Q: What does LDA give for CdMg [P6̄m2]?
A: The B0 is 53 GPa.

Q: What does MACE-MPA-0 (machine-learned potential) give for Ga₄Al₃N₄Sb₃ [Cm] (remark: doubtful: it relaxed to a cell whose proportions differ from the given one's by over 8%)?
A: The B0 is 77 GPa.